Ta3WMo4Ru4Pt4 [Immm]
functional: r2SCAN meta-GGA
density of states within about 0.4 eV of the Fermi energy: 0.663 states/eV per atom
alloy formation enthalpy from the Pmmm parent compounds WMoRuPt and TaMoRuPt: -5.240 meV/atom

CoPt<sub>4</sub>Ni<sub>3</sub>Si<sub>4</sub> [Pm], H<sub>i</sub><sup>0</sup> defect, 24 atoms per supercell, pure elements as reference
functional: r2SCAN meta-GGA
ΔE<sub>f</sub>: 0.99 eV

YScGe<sub>2</sub>O<sub>7</sub> [C2], V<sub>O</sub><sup>0</sup> defect (site 2 of 4), 33 atoms per supercell, pure elements as reference
functional: MACE-MPA-0 (machine-learned potential)
ΔE<sub>f</sub>: 4.16 eV

Hf<sub>4</sub>NiSi [P4/mcc], Al<sub>Ni</sub> defect, 1 in every 4 substituted
functional: r2SCAN+rVV10
density of states within about 0.4 eV of the Fermi energy: 0.878 states/eV per atom

tetragonal Cr<sub>2</sub>B
functional: r2SCAN meta-GGA
unit-cell edge length a: 5.109 Å
lattice constant c: 4.244 Å
expt.: a = 5.18, c = 4.31 Å (Fe2B type)

Ti<sub>4</sub>VGa<sub>5</sub>(110) [P4/mmm], 3.9 Å thick film
functional: HSE06 hybrid DFT
calculated energy band gap: 0.00 eV

HfPd3Al2 [P-3m1], (10-10) surface, 11.5 Å film
functional: r2SCAN meta-GGA
surface energy γ: 1.76 J/m²

Ti<sub>2</sub>Ga<sub>5</sub> [P4/mbm], Ga<sub>Ti</sub><sup>0</sup> defect, Ga-rich limit, 42-atom supercell
functional: HSE06 hybrid DFT
remark: doubtful: it includes the strain energy of another functional's geometry
ΔE<sub>f</sub>: 0.19 eV

ordered Ta<sub>0.8125</sub>Nb<sub>0.1875</sub> [Amm2], V<sub>Ta</sub><sup>0</sup> defect (site 2 of 7), Nb-rich limit, 32-atom supercell
functional: r2SCAN+SOC
remark: doubtful: it includes the strain energy of another functional's geometry
ΔE<sub>f</sub>: 2.91 eV

Nb<sub>4</sub>ZnAlC<sub>2</sub> [P-6m2], Ta<sub>Nb</sub> defect (site 1 of 2), 1 in every 16 substituted
functional: HSE06 hybrid DFT
density of states within about 0.4 eV of the Fermi energy: 0.355 states/eV per atom

Au<sub>8</sub>Sn(100) [I4/mmm], 8.8 Å thick film
functional: TASK
density of states within about 0.2 eV of the Fermi energy: 0.274 states/eV per atom

La<sub>5</sub>RuSe<sub>4</sub> [I4/m]
functional: HSE06 hybrid DFT
remark: doubtful: it includes the strain energy of another functional's geometry
formation enthalpy: -1.82 eV atom⁻¹

Tl2HgSiSe4 [I-42m], (100) surface, 11.9 Å film
functional: DFT (PBEsol)
surface energy γ: 0.17 J/m²

Ca2MgCu4Ga3 [C222]
functional: r2SCAN meta-GGA
density of states within about 0.4 eV of the Fermi energy: 0.442 states/eV per atom

B8P6SbAs [Amm2]
functional: DD-r2SCANH
calculated energy band gap: 1.74 eV

In<sub>3</sub>GaAl<sub>2</sub>As<sub>2</sub>P<sub>4</sub> [Cm]
functional: PET-OMAD-S (machine-learned potential)
Voigt–Reuss–Hill shear modulus: 32.80 GPa
E<sub>Hill</sub>: 84.75 GPa
max. Γ phonon freq. (computed cell): 425.0 1/cm
alloy formation enthalpy from the Cm parent compounds In<sub>3</sub>GaAl<sub>2</sub>As<sub>6</sub> and In<sub>3</sub>GaAl<sub>2</sub>P<sub>6</sub>: 0.052 meV/atom
Hill-averaged Poisson ratio: 0.292
Vickers hardness (empirical model): 4.953 GPa

Nb<sub>4</sub>AlC<sub>2</sub>As [P-6m2], Al<sub>i</sub><sup>0</sup> defect, calculated in a cell of 32 atoms
functional: HSE06 hybrid DFT
density of states within about 0.4 eV of the Fermi energy: 0.312 states/eV per atom

SrSnF<sub>6</sub>(001) [Fm-3m], 4.4 Å thick film
functional: SCAN+rVV10
electron affinity (EA): 2.71 eV

ScV<sub>2</sub>(110) [I4/mmm], 9.0 Å thick film
functional: PET-MAD-S 1.6 (machine-learned potential)
surface energy γ: 2.10 J/m²

Co2Ag2Cu [C2/m], (001) surface, 16.6 Å film
functional: PBEsol+DMFT
maximum long-time d-shell magnetic moment in the paramagnetic phase: 1.361 μB
maximum short-time (τ = 0) d-shell moment: 1.765 μB
QP mass enhancement: 3.721

In<sub>2</sub>AlP<sub>3</sub>(010) [Cm], 12.2 Å thick film
functional: DFT (PBEsol)
valence band maximum below the vacuum level: 5.38 eV

HfW<sub>2</sub>O<sub>8</sub> [P-3m1]
functional: HSE06+D3
calculated energy band gap: 5.26 eV

Ta2W3Mo4 [P-3m1], (11-20) surface, 4.5 Å film
functional: EAM (force field)
surface energy γ: 2.29 J/m²

Ag<sub>2</sub>GeTe<sub>3</sub>(010) [Cc], 6.7 Å thick film
functional: HSE06 hybrid DFT
calculated lowest direct band-gap energy E<sub>dir</sub>: 1.388 eV

Mg2CdHgSe4 [I-42m], Ga substituting for Hg, 1 in 4
functional: DFT (PBEsol)
substitution energy E<sub>sub</sub>: 0.07 eV

Ta2Ru5Al3 [P-1], Hg substituting for Al (site 1 of 2), 1 in 9
functional: HSE06 hybrid DFT
density of states within about 0.4 eV of the Fermi energy: 0.310 states/eV per atom

layered LiMoO2 [R-3m], (10-10) surface, 4.0 Å film
functional: HSE06 hybrid DFT
density of states within about 0.2 eV of the Fermi energy: 0.115 states/eV per atom

TaWS<sub>2</sub>Se<sub>2</sub> [P3m1], S<sub>W</sub><sup>0</sup> defect, 24 atoms per supercell, pure elements as reference
functional: MS-B86bl
remark: doubtful: it includes the strain energy of another functional's geometry
ΔE<sub>f</sub>: 5.94 eV

RbCo<sub>3</sub>O<sub>6</sub> [C2/m]
functional: PET-OMat-S (machine-learned potential)
Voigt–Reuss–Hill shear modulus: 25.45 GPa
E<sub>Hill</sub>: 65.85 GPa
Hill-averaged Poisson ratio: 0.294
longitudinal acoustic velocity (polycrystalline average): 4.595 km/s
S-wave velocity of the polycrystalline material: 2.482 km/s
Debye temperature (elastic): 339.0 K

AlNbO4 [I41md], (100) surface, 9.7 Å film
functional: r2SCAN+D3(BJ)
electron affinity (EA): 5.37 eV

NpOSe [P4/nmm], Sb substituting for Se, 1 in 8
functional: SOGGA
M<sub>tot</sub> per cell: 23.58 μB
largest single-site spin moment (m<sub>max</sub>): 3.223 μB

antiperovskite Sr<sub>3</sub>GeO(100) [Pnma], 3.5 Å thick film
functional: r2SCAN+D3(BJ)-ATM
electron affinity (EA): 2.34 eV